Simulation summary

[r2SCAN+SOC] In2RuHf6 in P-62m, zinc dopant on an indium site, 1 of 6 replaced: density of states within about 0.4 eV of the Fermi level = 0.981 states/eV per atom
[N12] WTa6Ti in Pm-3: density of states within about 0.4 eV of the Fermi level = 1.041 states/eV per atom
[HSE06 hybrid DFT] MgZnSn in Cmc21 (remark: doubtful): density of states within about 0.4 eV of the Fermi level = 0.200 states/eV per atom
[HSE06 hybrid DFT] Se in Pm-3m: density of states within about 0.4 eV of the Fermi level = 0.436 states/eV per atom